Computed values

| Compound | Space group | Case | Method | Remark | Result |
|---|---|---|---|---|---|
| wurtzite GaN | P6_3mc, no. 186 | As_N–Fe_Ga, charge +1, spin 2, about C3v symmetry, nucleus: Ga with 4 N at 1.92 to 1.98 Å, 2.85 Å from the atom with the most spin, mean of 3 alike | DD-PBE0 on HSE06 geometries | may be spin-contaminated; the sign means little, as η is near 1 | CQ(⁶⁹Ga) 14.7 MHz |
| the aqueous cleavage of the Ta-N bond of TaO(OH)2-NHTaO(OH)2 (a cluster model of the oxidised surface of a nitride of Ta) by F⁻ | - | 3 further explicit waters, etchant at 1 mol/L, a path on which the metal first binds the new group | PBE0-D3(BJ)/SMD//B3LYP-D4 | this method missed its lab check; includes the metal's uptake of water; the metal may hold too few waters; forms with a further bridge, which can be much lower, were left out | free energy of the pre-reaction complex with respect to the isolated reactants at 25 °C -75.5 kJ/mol; activation free energy from the separated reactants to the first transition state (Ta–F bond formation) at 25 °C -59.1 kJ/mol; Gibbs free energy change from the separated reactants to the bond-intact intermediate bearing a new non-water ligand on the metal center at 25 °C -122.0 kJ/mol; ΔG of TS2 vs. separated reactants (Ta–N cleavage, 25 °C) -85.8 kJ/mol |
| bare rutile TiO2(110) | - | ordered monolayer of the carboxylic acid C11H5F17O2 (R-COOH → RCOO* + H*, R = 1H,1H,2H,2H-perfluorodecyl, H* on a surface anion), 2.61 molecules per nm², 1 per cell | r²SCAN+rVV10 on rev-vdW-DF2 geometries | this kind of calculation missed its lab check; sensitive to the slab's thickness; such changes were mostly too negative | work function shift ΔΦ on coating (vacuum-level step, excluding band bending) -0.22 eV |
| Ru-site W in amorphous Ru50Ti50 | - | avg. over sites | RPBE on r²SCAN geometries | the same calculation in r2SCAN missed its lab check; a learned potential made the glass; sites were chosen for an easy hop of the host's atom | vacancy-hop activation energy relative to Ru self-diffusion (migration barrier difference minus binding energy) 0.11 eV |
| a shorted capacitor of polar (Pca21) Hf0.5Zr0.5O2 (001) between Ti-ended TiN(111) electrodes | - | 8 cation planes thick, ordered alloy, rock-salt TiN strained to fit the film, abrupt single-domain model, polarization counted from cubic fluorite, with Ta in place of the metal of the electrode's first plane at its top interface, polarized toward the top interface | LDA on r²SCAN+rVV10 geometries | not checked against measurements | electric field across the film thickness (negative when opposing the polarisation) 1.9 MV/cm |
| zircon (ZrSiO4) | - | P_Si–P_Si, charge +1, spin 1/2, about Cs symmetry, nucleus: Si with 4 O at 1.61 to 1.63 Å, 3.65 Å from the atom with the most spin, mean of 2 alike | HSE06 | this charge is never the stable one; the isotropic part lacks core polarization | isotropic hyperfine interaction with the ²⁹Si nucleus -0.11 MHz; axial component b of the ²⁹Si hyperfine tensor (A∥ = a + 2b) -0.54 MHz |
| Co | Fm-3m | C-C pair (interstitial C), 108-site supercell, 3.72 Å apart, sharing 1 host neighbour, each C beside 6 Co | r2SCAN | - | change in relaxation volume upon pair formation 1.5 Å^3; largest shift in position of any host atom 0.17 angstrom; QTAIM atomic charge q(C) -0.98 e; d_min(C-Co) 1.82 angstrom |
| a-Ga-Zn-O (cation ratio Ga:Zn = 5:1) | - | Ga atom (bonded to 4 O; 2.87 Å from the defect) at an O vacancy (charge +2; the missing O was bonded to 3 Ga; nearest metals Ga at 2.1 Å, Ga at 2.6 Å, Ga at 2.7 Å, Ga at 2.9 Å and Ga at 3.8 Å) | HSE06 on r²SCAN geometries | such values missed their lab check; a learned potential made the glass; includes a lasting rearrangement of the glass | C_Q (e²qQ/h) of ⁷¹Ga -17.6 MHz |